Computed values

C3H6N2S [#14] by rVV10 (remark: doubtful: the cells may differ in a second way, such as a distortion that only some of them made, so their differences needn't come from the stated change) => lowest optical phonon at the zone centre (negative if imaginary) -43.32 cm⁻¹
Ba2VO3 [#12] by AM05 (remark: doubtful: it includes the strain energy of another functional's geometry) => formation energy -2.23 eV per atom